Compound & Space group & Case & Method & Remark & Result \\
\hline
θ-Al2O3 & - & N_O, charge +2, at a 3-fold site of O, C1 symmetry, local vibrational mode: the only one, mainly a stretch of O-N & r2SCAN & its lab check passed, but had no case like this & Δω_harm (¹⁴N → ¹⁵N at the defect N) -18.8 cm-1; ¹⁶O → ¹⁸O isotope shift of the harmonic frequency for an O atom 1.40 Å from the defect N atom -23.8 cm-1 \\
single H atom bound to the Al/Rh-terminated RhAl(110) slab already bearing 4.9 I adatoms per nm² & - & 1.01 nm² cell & r²SCAN+rVV10//rev-vdW-DF2 & the same calculation in rev-vdW-DF2 missed its lab check on clean surfaces & H2(g)-referenced formation energy -0.46 eV; ΔΔE_ads vs. clean surface (positive = weaker binding) 0.14 eV \\
reaction Ir(MeCp)(chd)* → Ir(MeCp)* + chd* on Ir(111) precovered with 3.7 NH per nm² & - & 1.61 nm² cell, chd: 1,3-cyclohexadiene & harmonic transition-state theory on rev-vdW-DF2 & this method missed its lab check on clean surfaces' barriers; the layer has a lower arrangement that the search missed; the search may have missed a lower arrangement of the layer; the path may rise further; only an estimate, as no saddle converged; may be too fast, as any rise to the separated fragments isn't counted & log10(k_f/s⁻¹) at 200 °C 2.0; log10(k_f/s⁻¹) at 300 °C 3.9; log10(k_f/s⁻¹) at 400 °C 5.3; log10(reaction probability per collision from the gas) at 300 °C, site blocking by the layer ignored -6.0 \\
(101)-oriented alpha-cristobalite SiO2 with 4.9 Q3 Si-OH surface sites per nm² & - & band of the antisymmetric C-H stretch of CH3 bonded to Si (6 modes per cell) at the reacting site before the step O-SiMe3* + AlCl3 → O-AlCl2* + SiMe3Cl (earlier: SiMe3(NMe2) binds at O-H and loses NMe2 as HNMe2), 1.6 nm² cell & PBEsol & - & mean length of the bonds involved in the stretch 1.104 Å \\
H⁺ release from aqueous [Ca(C5H7O2)(H2O)5]⁺ with elimination of H2O to form dissolved [Ca(C5H7O2)(OH)(H2O)3] & - & ligand, in any protonation state: acetylacetonate & PBE0-D3(BJ)/SMD//B3LYP-D4 with 12 explicit outer waters & the same calculation in ωB97M-V/SMD missed its lab check; the method's mean absolute error on like measurements is 2.2 log units & acidity constant pK_a at 25 °C 10.7 \\
the aqueous cleavage of the Si-O bond of Si-OH at a bridgehead of the cage Si(OSiH2O)3SiH (a cluster model of SiO2) by water & - & 3 further explicit waters, in pure water, an alternative to the lowest path found, associative path & ωB97M-V/SMD//B3LYP-D4 & this method missed its lab check & activation free energy at 25 °C (largest rise from the reactants or any earlier minimum) 85.9 kJ/mol \\
Al on Zr's site near the interface of amorphous ZrO2 on amorphous Al2O3 & - & 1.3 Å into the amorphous ZrO2 from interface 1, at a site bonded to 7 O & r2SCAN & one site in one model; shallow levels aren't counted & stable charge state at the VBM of amorphous ZrO2 2 e; most stable charge state when E_F lies at the CBM of a-ZrO2 -1 e \\
reaction intermediate for Si–O bond cleavage by HF2⁻ in the SiO2 cluster model Si(OH)2F-OSiH3 in aqueous solution & - & no further explicit waters, etchant at 1 mol/L, associative path; at this point: adduct & B3LYP-D4/C-PCM & - & Si-O bond distance (bond to the leaving group) 1.667 Å \\
HfO2 & - & PKA on the Hf sublattice, monoclinic baddeleyite structure, axes a < b < c, β = 99°, bonded to 7 O, 192-atom cell at 0 K, kicked along [-1 -0.09 0.02], 47° from pointing at a bonded neighbour, on a line that passes 0.8 Å from the O atom 3.5 Å ahead & r²SCAN molecular dynamics & not checked against measurements & stored energy of the relaxed damage for a recoil energy of 51.4 eV 11.92 eV \\
RhSi & P213 & B20 structure, in tension along [100], other stresses relaxed & r2SCAN & - & E (small strain) 230 GPa \\
hydroxylated (001) face of monoclinic-phase ZrO2 bearing 7.5 bridging OH groups per square nanometer & - & C atom (in C9H17N2Zr; bonded to 3 H and N; C-N 1.47 Å; one of 2 alike) of the adsorbed product of the step O-H* + ZrCp(NMe2)3 → O-Zr(C5H5)(NMe2)2* + HNMe2, coverage 0.93 per nm² & r²SCAN on r²SCAN+rVV10 geometries & the product may have lower forms & ground-state partial charge on C from Bader analysis 0.32 e; Bader charge on core-ionised C, counting the hole's positive charge -0.81 e; change in adsorbate Bader electron population from the ground state to the core-hole state (overestimates electron transfer) 0.16 \\
Si(OEt)4 adsorbed on fluorinated β-Ga2O3(010), with 2.9 terminal F and 8.7 bridging F per nm² & - & coverage 0.73 per nm², intact & r²SCAN+rVV10 & not checked against measurements; the surface is metastable, as it has a lower form & adsorption energy (negative if bound) -2.48 eV \\